{"compound": "In2 O6 Sr3", "space_group": "I4/mmm, tetragonal", "system": "(001) biaxial strain, ε = +1.5%", "method": "MACE-MPA-0 (machine-learned potential)", "cell volume per atom [Å³ per atom]": 16.7}